## Cu3 Li1 (space group Pmmn)
DFT-r2SCAN results
mean atomic volume: 12 Å^3/atom

## Zr2Ti3N6 (space group Cmmm)
DFT-r2SCAN results
theoretical VBM–CBM gap: 0.0 eV

## MgInBO4 (space group Pnma)
DFT-r2SCAN results
ρ_calc: 5.07 g/cc
decomposition energy (negative if stable): 6 meV/atom
cohesive energy per atom: 5.58 eV/atom

## MAX-phase Cr₂GaN
DFT-r2SCAN results
formation energy: -0.5 eV/atom

## H3 Li1 Ni2 (space group I4/mmm)
DFT-r2SCAN results
mean atomic volume: 6 Å^3/atom

## Rb2Au (space group P42/mnm)
DFT-r2SCAN results
mean atomic volume: 57 Å^3/atom

## Mo2 O8 Sm1 Tl1 (space group P4/nnc)
DFT-HSE06 results
remark: 4f levels left out
theoretical VBM–CBM gap: 4.6 eV

## YSiBO5 (space group P3121)
DFT-r2SCAN results
shear modulus of elasticity: 54 GPa
modulus of elasticity in tension: 146 GPa

## BaPdPt2 (space group C2/m)
DFT-r2SCAN results
magnetic moment: 0.0 Bohr magnetons per atom

## Mg₃V₂O₈ (magnesium orthovanadate) (space group P2₁/c)
r2SCAN+U results
bulk modulus K: 71 GPa

## Ba11Hf5S23 (space group P-1), face: (1 -1 0)
r2SCAN+rVV10 results
average surface energy of the equilibrium crystal shape: 0.39 J m-2
dominant facet family's share of the equilibrium crystal shape (ECS) area: 59 %
elongation of the equilibrium crystal shape: 1.03

## Ge1 Na4 P4 Sn3 (112̄0) (space group P3m1)
r2SCAN+rVV10 results
ionization potential (IP): 4.0 eV